DFT results

A zirconium substitutional on hafnium in HfSnO4 [I4_1/amd, No. 141] (sublattice concentration 1/4) was studied in GGA-PBE, where its a-axis length equals 6.836 angstrom, its lattice parameter c equals 6.873 angstrom, its average distance from the dopant site to its 8 nearest neighbors equals 2.257 angstrom and its relative change in mean atomic volume equals 0.271 %.